Calculated properties

r2SCAN predicts that Ba2LaSbO6 in C2/m has a shortest interatomic distance involving La of 2.365 angstrom.